Calculated properties

crystal & space group & case & theory & remark & result \\
\hline
MnFe2Ge2 & Pmma & (001) surface, ending in Ge over 2 Fe & DFT-r2SCAN & - & vacuum work function 4.50 eV \\
SrIr intermetallic & Cmcm & (010) slab, outermost layer Sr, subsurface Ir & DFT-r2SCAN & - & Δz of surface Sr (positive away from the slab center) 0.00 Å \\
Ba₂NiPt intermetallic & R3m & - & r²SCAN+rVV10 & - & magnetization 0.014 T; spin polarization at the Fermi level -38 % \\
Ba₂As₂S₅ & Pca2₁ & (210) slab, outermost layer Ba (out of Ba₄S₂), subsurface S, S (out of AsS₃), half a layer of S, AsS₂ (out of AsS₃), AsS₂, Ba₃S₂ (out of Ba₄S₂) and As & r²SCAN+rVV10 & - & mean tensile surface stress (τ_11 + τ_22)/2 0.1 N/m \\
ordered In₀.₅Al₀.₅N & Pmc2₁ & Mg atom occupying an Al lattice site & r²SCAN with HSE06 band edges & further charges may be stable & number of unpaired electrons (q = 0) 1; number of unpaired electrons (q = -1) 0.00 \\
LaFeAsO & P4/nmm & (102) slab, outermost layer FeO, subsurface As, from the bulk band edges & DFT-r2SCAN & - & electron affinity χ 3.17 eV \\
scheelite-type SrWO₄ & - & native Sr interstitial & DD-RSH-CAM & further charges may be stable & ε(+2/+1) − E_v 5.01 eV; E_c − ε(+2/+1) 2.91 eV; ε(+1/0) − E_v 6.17 eV; E_c − ε(+1/0) 1.76 eV \\
CoSnTeO₆ & P-31c & (2-1-14) slab, outermost layer half a layer of O, subsurface half a layer of O and O & r²SCAN+U & - & computed electronic band gap of the surface 1.62 eV \\